DFT results

| Compound | Symmetry | System | Functional | Result |
|---|---|---|---|---|
| CaCu₄Sb₂ | P4₂/mnm | - | PET-MAD-S 1.6 (machine-learned potential) | elastic constant C44 29.93 GPa; Poisson's ratio (Hill average) 0.371; longitudinal speed of sound in a polycrystal 3.923 km/s; transverse speed of sound in a polycrystal 1.776 km/s; elastic Debye temperature 227.2 K |
| Mg₅SSeTe₃ | R3m | uniaxially strained by +2.4% along [11̄00] | PBEsol | calculated band gap 1.51 eV |
| Li₂CaGeSe₄ | I4̄2m | fixed Li₂PbGeSe₄ cell | GW (G0W0 from HSE06) | calculated band gap 2.81 eV |
| Ta₂Te₃ | C2/m | -1.5% [010] uniaxial strain, lateral dimensions fixed | rev-vdW-DF2 | density of states within about 0.2 eV of the Fermi level 0.491 states/eV per atom; energy relative to the unstrained cell 2.007 meV/atom; uniaxial stress, positive in tension -1.626 GPa |